First-principles data

ZrO2:(Sc,Mo) in the polar Pca2₁ phase, on 12.5% and 6.25% of cation sites respectively (0 GPa, Zr26Sc4Mo2O64 quasirandom supercell, single configuration) was studied in r2SCAN+rVV10, where its εr^S (static, mean) equals 26.5, its ε11^S (static, a = long axis) equals 21.3, its static dielectric tensor component ε22 at constant strain equals 28.5 and its low-frequency dielectric constant along [001], the polar axis, at constant strain equals 29.8. An O atom (bonded to 4 In; 3.87 Å from the defect) at interstitial H (charge -1; as a hydroxyl; nearest metals In at 2.8 Å, In at 2.8 Å, In at 3.0 Å, In at 3.0 Å and In at 3.2 Å) in non-crystalline In-Ga oxide of metal composition In:Ga = 2:1 was studied in r2SCAN (remark: such values missed their lab check; a learned potential made the glass; metals trap two of the electrons, and in HSE06 such forms are almost never as stable as charge +1; includes a lasting rearrangement of the glass), where its ¹⁷O C_Q equals 1.49 MHz and its ηQ equals 0.83. Within rev-vdW-DF2, a parallel bilayer of WSi2N4 sliding from AbBcBbA BcCaCcB to AbBcBbA CaAbAaC stacking (at +2% biaxial strain, sites lettered from the bottom, anions in capitals) (remark: not checked against measurements) is found to have a γDW (shear, Frenkel-Kontorova) of 1.632 eV/nm, a tensile DW energy (FK model) of 2.657 eV/nm and a tensile domain-wall width w from the Frenkel-Kontorova (FK) model of 11.20 nm. Within HSE06 on r2SCAN geometries, an O atom (bonded to 2 Ga and 1 Zn; 2.19 Å from the defect) at an O vacancy with one H 3.0 Å away (charge -1; as H on metal; the missing O was bonded to 2 Ga and 2 Zn; the metals nearest to the vacant site are Ga at 1.1 Å, Ga at 1.7 Å, Zn at 2.5 Å, Ga at 3.2 Å and Zn at 3.4 Å) in amorphous Ga-Zn oxide (Ga:Zn = 2:1) (remark: such values missed their lab check; a learned potential made the glass; metals trap two of the electrons; includes a lasting rearrangement of the glass) is found to have a ¹⁷O C_Q of 5.14 MHz. The etch step *Zn + *OH + HF(g) + HF(g) → *Zn-F + HF(g) + H2O(g) (HF turning OH into H2O, with a second HF as the proton's relay) on hydroxylated wurtzite ZnO(10-10), with 3.0 terminal OH, 3.0 bridging OH and 3.0 H2O per nm² (cell area 1.34 nm²) was studied in rev-vdW-DF2//r2SCAN+rVV10 (remark: not checked against measurements; a barrierless path may exist; a higher saddle may lie on the way; the saddle covers only a later part of the step; the saddle covers only part of the step), where its backward activation energy Ea,b (adsorbed products as reference) equals 0.25 eV. Cleavage on the (111) plane of lithium fluoride LiF in Fm-3m, cubic (interlayer spacing 1.15 Å at the cut, Li termination on one face and F on the other) was studied in r2SCAN, where its normal traction Tn at rigid opening δ = 1.1 Å equals 47.2 GPa, its normal traction Tn at rigid opening δ = 1.4 Å equals 45.1 GPa, its normal traction Tn at rigid opening δ = 1.9 Å equals 34.1 GPa, its normal traction Tn at rigid opening δ = 2.6 Å equals 10.1 GPa and its normal traction Tn at rigid opening δ = 3.6 Å equals 4.02 GPa. Within HSE06 ΔSCF on r2SCAN+rVV10 geometries, a surface Hf atom (bonded to 6 O, and to F of the adsorbate; 1.1 Å below the adsorbate-free surface's top heavy atom) beside reacted MoF6 (split into F4Mo (on Hf and O) and 2 × F (on Hf)) on clean m-HfO2(001) (at a coverage of 0.95/nm²) (remark: its lab check passed, but had no case like this; the surface is metastable, as it has a lower form; its calibration, in a metal, may not carry over; other products may be lower; less sure for a transition metal in a compound) is found to have a Hf 4f7/2 binding energy (referenced to the vacuum level of the adsorbate-free surface, calibrated to one measured line) of 22.07 eV. Within PBE0-D3(BJ)/SMD//B3LYP-D4 with no outer waters, the aqueous conversion of [Cu(C6H18N4)(H2O)]²⁺ (square pyramidal, doublet, ligand bound by 4 amine N) to [Cu(C6H18N4)]²⁺ (square planar, doublet, ligand bound by 4 amine N) (balanced by liquid water; ligand, in any protonation state: triethylenetetramine) (remark: not checked against measurements) is found to have a ΔG⦵ at 25 °C of 2.5 kJ/mol. a Si dangling bond (backed by two O and one Si) with added Br near the interface of SiO2 on Si(001) (model 2) (0.9 Å into the amorphous SiO2 from interface 1) was studied in r2SCAN (remark: one site in one model; the defect moves or rebonds away from this site; the site was built around H, so may be tight; a lower structure may be missing; its depth differs with its charge; not checked against measurements), where its defect passivation energy with chemical potentials set by Br2 molecules (Fermi energy at Si midgap, negative if exothermic) equals -1.45 eV and its HBr passivation energy E_pass with 1/2 H2 evolved (EF = Ev + Eg/2 of Si, exothermic if negative) equals -0.92 eV. Within LAK on r2SCAN geometries, In-site-doped InGaZnO4 (R3m, Nb/(Nb + In) = 6.25 at.%, N_Nb = 7.7×10²⁰ cm⁻³) (Ga/Zn layer-ordered crystal, charge-neutral dopants repeated periodically, cell at the pristine-host r2SCAN lattice, dopant site 3m, spin-orbit omitted) (remark: not checked against measurements; another form is close in energy, and other methods may prefer it) is found to have a centroid of the second-lowest minority-spin Nb d band in the conduction band, measured from the valence band maximum of 4.66 eV, a lower band edge of the second-lowest Nb d minority-spin level in the CB above the VB edge of 4.49 eV, an upper limit of the second-lowest minority-spin niobium d level inside the conduction band, above the VBM of 4.91 eV, a filling of the second-lowest minority-spin Nb d level in the conduction band of 0.0 % and a Nb share of the second-lowest minority-spin Nb d level in the conduction band of 55 %. Within binary-encounter-Bethe (BEB) theory on G0W0 levels//ωB97X-D3(BJ), gaseous GeMe2(NH2)2 (name: diaminodimethylgermane) (remark: this method missed its lab check) is found to have a maximum total electron-impact ionization cross section of 15.7 Å². Within harmonic transition-state theory on rev-vdW-DF2, the reaction Rh(MeCp)(chd)* → Rh(cyclo[C(CH2)CHCHCHCH])(chd)* + H* on Rh(111) precovered with 10.2 H per nm² (1.57 nm² cell, chd: 1,3-cyclohexadiene) (remark: this method missed its lab check on clean surfaces' barriers; any barrier to entering the layer is left out; may be too fast, as any rise to the separated fragments isn't counted) is found to have a log10(reaction probability per collision from the gas) at 300 °C, site blocking by the layer ignored of 0.0.